Calculated properties

We ran PBE0-D3(BJ)/SMD//B3LYP-D4 on the aqueous cleavage of the Si-O bond of Si(CH3)2(CH2OC(O)(C(CH3)(=CH2)))-OCH2CH3 by acid hydrolysis with H3O⁺ (with 3 extra explicit water molecules and 1 M etchant, via an associative route) (remark: this method missed its lab check) and found that its largest free energy barrier at 25 °C measured from the reactants or any preceding minimum is 69.3 kJ/mol and its log10(k_Eyring/s⁻¹) per bond at 25 °C with 1 mol/L etchant is 0.6. When Pca21-phase HfO2 doped with 6.25% Gd and 3.12% Si (cation-site basis) and containing 1.56% compensating O vacancies (O-site basis) (stress-free, one SQS (Hf29Gd2SiO63), homogeneous switching, polar layers become spacers and spacers become polar) is calculated with r2SCAN+rVV10 (remark: includes an atom's hop to another site; the band's highest image may be no saddle; another path to the same state is lower; 4f levels left out), the saddle-point volume per cation site is 36.21 Å3 and the calculated band-gap energy (at the transition state) is 4.7 eV. When the isolated neutral Sc–Ta diatomic system (lowest electronic state obtained, classical binary collision, repulsive part of the potential only, energy in the centre-of-mass frame) is calculated with scalar-relativistic r2SCAN (remark: not checked against measurements), the momentum-transfer cross section at 100 eV is 4.09 Å², the momentum-transfer cross section at 300 eV is 2.60 Å², the momentum-transfer cross section at 1000 eV is 1.46 Å² and the momentum-transfer cross section at 3000 eV is 0.770 Å². We ran r²SCAN on a Ga atom (bonded to 4 O; 3.79 Å from the defect) at interstitial H (charge -1; as H on metal; nearest metals Zn at 1.7 Å, Zn at 1.8 Å, Zn at 2.4 Å, Zn at 2.6 Å and Zn at 2.6 Å) in amorphous In-Ga-Zn oxide (In:Ga:Zn = 1:1:4) (remark: such values missed their lab check; a learned potential made the glass; usually not the lowest form at this charge) and found that its C_Q (e²qQ/h) of ⁷¹Ga is 11.6 MHz and its asymmetry parameter η of the electric field gradient tensor is 0.69. When one HCl molecule in FSG (SiOF) with 7 at.% F (modeled as Si36F8O68) (at the migration bottleneck of one glass model, inside a ring with 7 Si and 7 O members, centred 2.02 Å from the nearest atom before gas insertion, tightest contact 1.80 Å from guest H to host O) is calculated with r2SCAN on r2SCAN+rVV10 geometries (remark: not checked against measurements; the glass is a bond-switching model), the permeation activation energy E_P (maximum along the most favorable pathway through the glass, measured from the free gas) is 1.09 eV and the migration energy E_m (deepest site to the peak of the lowest-barrier path across the glass) is 1.32 eV. When the gas-phase dissociation MoO2Cl2(NHMe2)⁺ (in loosely held pieces) → MoO2Cl2 + HNMe2⁺ is calculated with ωB97M-V//ωB97X-D3(BJ) (remark: not checked against measurements), the energy change on dissociation at 0 K is 0.53 eV. When breakdown of CH3NC(CH3)(O)NCH3 already adsorbed on ruthenium (10-15) into CH3NC(CH3)O* and CH3N* is calculated with rev-vdW-DF2, the TS C···N distance (bond cleavage) is 1.93 Å, the magnitude of the TS imaginary frequency with the slab atoms held fixed is 367 cm-1, the net Bader charge on the adsorbate in the activated complex is -1.06 e and the ZPE correction to E_a,fwd is -0.07 eV. We ran ωB97M-V//ωB97X-D3(BJ) on gaseous ZnEt(tBu) (name: (tert-butyl)(ethyl)zinc) and found that its vertical ionisation energy (VIE) is 8.18 eV. When the gas-phase dissociative ionization e⁻ + AlMe2(OCH2CF3) → AlMe(OCH2CF3)⁺ (rearranged) + CH3 + 2 e⁻ is calculated with PBE0-D3(BJ)//ωB97X-D3(BJ) (remark: not checked against measurements), the 0 K thermochemical threshold energy is 9.58 eV. We ran B3LYP-D4/C-PCM on the aqueous cleavage of the Si-H bond of Si(OSiH3)3-H (a cluster model of silicon's native oxide) by HO2⁻ (keeping its O-O bond) (with 3 extra explicit water molecules and 1 M etchant, via an associative route) (remark: this method missed its lab check) and found that its ΔG(lower → upper point) at T = 25 °C using the barrier-determining pair from ωB97M-V is 48.4 kJ/mol. We ran rev-vdW-DF2 on the reaction CH3C(N)(O)N* → CH3C(N)N* + O* on Cu(111) and found that its TS C···O distance (bond cleavage) is 1.76 Å, its magnitude of the TS imaginary frequency with the slab atoms held fixed is 381 cm-1, its net Bader charge on the adsorbate in the activated complex is -1.96 e and its ZPE correction to E_a,fwd is -0.03 eV. When CsCl-type ScCu is calculated with r2SCAN + Boltzmann transport with electron-phonon scattering (remark: this method missed its lab check on Hall coefficients for a constant mean free path), the ordinary R_H at 295 K (low-field limit, negative if electron-like) is 0.166 ×10⁻¹⁰ m³/C and the Hall mobility limited by electron-phonon scattering at T = 295 K is 0.74 cm2/V·s. When the reaction Mo((CH3)3CN)2(N(CH3)2)2* → Mo(CH3C(CH2)(CH3)N)((CH3)3CN)(N(CH3)2)2* + H* on Mo/N-terminated β-Mo2N(001) is calculated with optB88-vdW//rev-vdW-DF2 (remark: this method puts whole depositions too far uphill), the reaction energy relative to isolated adsorbed species, without coadsorbate interactions is -0.13 eV. We ran HSE06 on Ti on Si's site next to a vacancy of C in 4H-SiC (P63mc) (4H polytype, charge -1, spin 1/2, on the hexagonal site of C and the quasi-cubic site of Si, about Cs symmetry, nucleus: C with 4 Si at 1.88 to 1.93 Å, 3.42 Å from the atom with the most spin, mean of 2 alike) and found that its isotropic ¹³C hyperfine coupling constant is 47.4 MHz, its dipolar part of the ¹³C hyperfine interaction, (A∥ − A_iso)/2 is 5.85 MHz, its net unpaired spin inside the atomic Voronoi polyhedron is 0.067 electrons, its s-projected spin magnetization within the atom's PAW sphere is 0.007 electrons and its N_p↑ − N_p↓ in the atom's PAW sphere is 0.032 electrons. We ran r²SCAN on a Zn atom (bonded to 5 O at 1.93 to 2.47 Å) in amorphous Ga-Zn mixed oxide with a molar Ga-to-Zn ratio of 5:1 (defect-free quenched configuration #1) (remark: such values missed their lab check; a learned potential made the glass) and found that its ⁶⁷Zn quadrupolar coupling constant C_Q is 16.9 MHz and its asymmetry parameter η of the electric field gradient tensor is 0.47. We ran r²SCAN on oxygen vacancy in low-density amorphous InGaZnO4 (5.53 g/cm³) (mean over O[3In+1Zn] environments) (remark: a learned potential made the glass; not checked against measurements) and found that its ΔE_site relative to the average oxygen site (charge +2) is -0.26 eV.